According to DFT-r2SCAN, YVCo3 in P-6m2 (remark: the magnetic order is undecided) has a magnetic moment of 0.00 μB/atom.
At the DFT-HSE06 level, FeCsO₂ in I4̄2d shows a magnetic moment of 0.00 μB/atom.
According to DFT-r2SCAN, Sn₂PtMg in C2 has a magnetic moment of 0.00 μB/atom.
According to r2SCAN+rVV10, MgScGeP₃ in R3m has a magnetic moment of 0.00 μB/atom.
According to DFT-r2SCAN, ilmenite-type potassium metaantimonate has a magnetic moment of 0.00 μB/atom.
According to DFT-r2SCAN, Sc₂YNdO₆ in Ibca (remark: 4f moments left out) has a magnetic moment of 0.00 μB/atom.
According to DFT-r2SCAN, ZrSi4 in Cmcm has a magnetic moment of 0.00 μB/atom.
At the DFT-r2SCAN level, PtSiO₄ in Cmcm shows a magnetic moment of 0.00 μB/atom.
At the DFT-r2SCAN level, RuGa₅O₄ in P1 shows a magnetic moment of 0.00 μB/atom.
According to DFT-r2SCAN, Sr₂OTe in Cmcm has a magnetic moment of 0.00 μB/atom.
At the DFT-r2SCAN level, CaMg3S4 in I-42m shows a magnetic moment of 0.00 μB/atom.
According to r2SCAN+rVV10, MoGe₂P₆ in P1̄ has a magnetic moment of 0.00 μB/atom.
At the DFT-r2SCAN level, SnCoPrH₂ in P6₃/mmc (remark: 4f moments left out; the magnetic order is undecided) shows a magnetic moment of 0.00 μB/atom.
At the DFT-r2SCAN level, In₃C in P3̄ shows a magnetic moment of 0.00 μB/atom.
At the DFT-r2SCAN level, NiMn₃C in Pm3̄m shows a magnetic moment of 0.00 μB/atom.
At the r2SCAN+U level, Magnéli phase Ti₆O₁₁ shows a magnetic moment of 0.00 μB/atom.